GGA-PBEsol predicts that WTi2MoC4 in R3m has a calculated Eg of 0.00 eV.
LDA gives Hg4STe3 in Amm2 (lattice fixed to that of Cd4STe3) a calculated Eg of 0.00 eV.
CAM-B3LYP gives C2HfSi in Cm a calculated Eg of 4.71 eV.
HSEsol gives wurtzite BeS in P63mc (under an applied pressure of 3 GPa) a calculated Eg of 4.31 eV. Experimentally, BeS (F-43m) at ambient pressure has a band gap of 5.5 eV.
r²SCAN+rVV10 predicts that AsNaOSr2 in P4/mmm has a calculated Eg of 0.85 eV.
HSE06+D3 predicts that SSe3SnZr in P3m1 (under an applied pressure of 2 GPa) has a calculated Eg of 1.04 eV.
HSE predicts that Ca4Zn3HgAs4 in P1 has a calculated Eg of 0.90 eV.
DSH gives BeMg2Te5Zn2 in R3m (+2.4% uniaxial deformation along [1-100]) a calculated Eg of 3.03 eV.